rhombohedral NiO8Se2Sr (space group R-3, rhombohedral)
functional: r2SCAN+U
crystal density: 4.72 g/cm^3
energy relative to the most stable decomposition products: 48 meV atom⁻¹